Relaxed structures from a DFT study of CH2CH2OH adsorbed on Ir(111) precovered with 3.1 acac per nm²

They can include metastable forms and reference structures, such as a clean host or a free molecule. Learned potentials proposed many of the starting structures, and made any amorphous part.

A slab (C25H35Ir150O10), relaxed in rev-vdW-DF2 with the first 100 atoms held:
220
Lattice="13.643 0 0 -6.8215 11.8152 0 0 0 30" pbc="T T F"
Ir 1.364 0.788 6
Ir 4.093 0.788 6
Ir 6.821 0.788 6
Ir 9.55 0.788 6
Ir 12.279 0.788 6
Ir 0 3.151 6
Ir 2.729 3.151 6
Ir 5.457 3.151 6
Ir 8.186 3.151 6
Ir 10.914 3.151 6
Ir -1.364 5.514 6
Ir 1.364 5.514 6
Ir 4.093 5.514 6
Ir 6.822 5.514 6
Ir 9.55 5.514 6
Ir -2.729 7.877 6
Ir 0 7.877 6
Ir 2.729 7.877 6
Ir 5.457 7.877 6
Ir 8.186 7.877 6
Ir -4.093 10.24 6
Ir -1.364 10.24 6
Ir 1.364 10.24 6
Ir 4.093 10.24 6
Ir 6.822 10.24 6
Ir 0 0 8.228
Ir 2.729 0 8.228
Ir 5.457 0 8.228
Ir 8.186 0 8.228
Ir 10.914 0 8.228
Ir -1.364 2.363 8.228
Ir 1.364 2.363 8.228
Ir 4.093 2.363 8.228
Ir 6.822 2.363 8.228
Ir 9.55 2.363 8.228
Ir -2.729 4.726 8.228
Ir 0 4.726 8.228
Ir 2.729 4.726 8.228
Ir 5.457 4.726 8.228
Ir 8.186 4.726 8.228
Ir -4.093 7.089 8.228
Ir -1.364 7.089 8.228
Ir 1.364 7.089 8.228
Ir 4.093 7.089 8.228
Ir 6.821 7.089 8.228
Ir -5.457 9.452 8.228
Ir -2.729 9.452 8.228
Ir 0 9.452 8.228
Ir 2.729 9.452 8.228
Ir 5.457 9.452 8.228
Ir 0 1.575 10.456
Ir 2.729 1.575 10.456
Ir 5.457 1.575 10.456
Ir 8.186 1.575 10.456
Ir 10.914 1.575 10.456
Ir -1.364 3.938 10.456
Ir 1.364 3.938 10.456
Ir 4.093 3.938 10.456
Ir 6.822 3.938 10.456
Ir 9.55 3.938 10.456
Ir -2.729 6.301 10.456
Ir 0 6.301 10.456
Ir 2.729 6.301 10.456
Ir 5.457 6.301 10.456
Ir 8.186 6.301 10.456
Ir -4.093 8.665 10.456
Ir -1.364 8.665 10.456
Ir 1.364 8.665 10.456
Ir 4.093 8.665 10.456
Ir 6.821 8.665 10.456
Ir -5.457 11.027 10.456
Ir -2.729 11.027 10.456
Ir 0 11.027 10.456
Ir 2.729 11.027 10.456
Ir 5.457 11.027 10.456
Ir 1.364 0.788 12.684
Ir 4.093 0.788 12.684
Ir 6.821 0.788 12.684
Ir 9.55 0.788 12.684
Ir 12.279 0.788 12.684
Ir 0 3.151 12.684
Ir 2.729 3.151 12.684
Ir 5.457 3.151 12.684
Ir 8.186 3.151 12.684
Ir 10.914 3.151 12.684
Ir -1.364 5.514 12.684
Ir 1.364 5.514 12.684
Ir 4.093 5.514 12.684
Ir 6.822 5.514 12.684
Ir 9.55 5.514 12.684
Ir -2.729 7.877 12.684
Ir 0 7.877 12.684
Ir 2.729 7.877 12.684
Ir 5.457 7.877 12.684
Ir 8.186 7.877 12.684
Ir -4.093 10.24 12.684
Ir -1.364 10.24 12.684
Ir 1.364 10.24 12.684
Ir 4.093 10.24 12.684
Ir 6.822 10.24 12.684
Ir 8.185 0.006 14.916
Ir -1.355 2.351 14.916
Ir 1.378 2.357 14.926
Ir 4.098 2.361 14.933
Ir 6.822 2.376 14.926
Ir 9.558 2.353 14.912
Ir 0.018 4.72 14.885
Ir 2.736 4.722 14.896
Ir 8.17 4.732 14.921
Ir 10.914 4.721 14.875
Ir -1.358 7.089 14.867
Ir 1.378 7.095 14.908
Ir 4.078 7.092 14.938
Ir 6.797 7.09 14.903
Ir 9.532 7.077 14.886
Ir -0.001 9.448 14.889
Ir 2.728 9.439 14.935
Ir 5.456 9.443 14.939
Ir 8.163 9.444 14.881
Ir -2.73 9.456 14.885
Ir -6.819 11.813 14.916
Ir -1.353 11.813 14.943
Ir 4.106 11.811 14.916
Ir 5.447 4.725 14.952
Ir -4.07 11.811 14.952
Ir -2.72 6.286 17.044
Ir -0.038 6.298 17.032
Ir -4.103 8.665 17.023
Ir 2.734 11.034 17.045
Ir 2.707 1.55 17.123
Ir 0.001 1.619 17.104
Ir 5.457 1.585 17.113
Ir 10.924 1.6 17.119
Ir 4.066 3.925 17.149
Ir -1.367 3.973 17.059
Ir 6.811 3.965 17.097
Ir 9.595 3.951 17.061
Ir 2.685 6.347 17.101
Ir 5.432 6.319 17.126
Ir 8.234 6.31 17.077
Ir -1.403 8.619 17.074
Ir 4.079 8.703 17.146
Ir -5.446 10.975 17.064
Ir -2.735 10.992 17.141
Ir 0.045 11.044 17.079
Ir 8.201 1.585 17.161
Ir 1.355 4.003 17.176
Ir 6.869 8.64 17.242
Ir 1.288 8.684 17.21
Ir 5.49 11.041 17.172
O 8.098 6.715 19.035
C 2.073 4.618 19.121
O 2.344 5.973 19.062
C -1.061 8.757 19.127
C 0.395 9.296 19.145
O 0.388 10.678 19.065
O 5.598 1.364 19.222
O 0.133 1.452 19.208
O 2.836 1.584 19.218
C 3.465 3.891 19.19
O 6.956 3.94 19.228
C 5.718 6.756 19.178
C 7.051 7.603 19.155
O 10.902 1.355 19.273
C 7.962 1.759 19.29
O 4.11 8.517 19.267
O -2.597 10.641 19.273
C 5.594 11.297 19.305
C 8 3.235 19.473
H -1.074 7.766 19.609
C 11.217 0.228 19.748
C -0.094 0.333 19.741
H 5.94 5.829 19.73
C 6.684 1.255 19.831
H 8.819 1.309 19.791
C 3.314 2.579 19.816
H 4.15 4.518 19.785
C 4.668 7.53 19.824
C -2.049 9.635 19.791
H 5.619 10.326 19.799
H 0.153 4.933 20.024
H 9.174 4.927 20.078
H 10.052 3.338 20.166
C 1.067 4.356 20.231
H 2.236 9.109 20.25
H 8.209 9.095 20.188
H 0.796 3.295 20.3
C 9.094 3.855 20.299
H 1.2 7.675 20.319
C 1.197 8.775 20.318
C 7.346 8.446 20.387
H 2.63 11.13 20.505
H -5.124 11.433 20.624
H 6.496 9.061 20.706
C 3.582 11.523 20.9
C -6.104 11.813 20.96
H 1.479 4.701 21.201
H 3.544 6.437 21.234
H 7.602 7.764 21.22
H -3.027 8.337 21.154
C -2.462 9.285 21.194
C 6.653 0.772 21.253
C 3.618 2.426 21.278
C 4.295 7.244 21.25
H 0.756 9.14 21.269
H 7.488 0.084 21.433
H 8.79 3.744 21.361
H 4.092 10.715 21.44
H 5.702 0.273 21.47
H 0.907 0.921 21.527
H 4.61 2.848 21.495
H 10.169 0.534 21.589
H 3.58 1.371 21.576
H -3.102 10.065 21.626
H 7.058 11.063 21.599
H 3.84 8.122 21.728
H 5.165 6.895 21.825
H -1.582 9.108 21.83
H 6.776 1.634 21.934
H 2.886 3.004 21.867
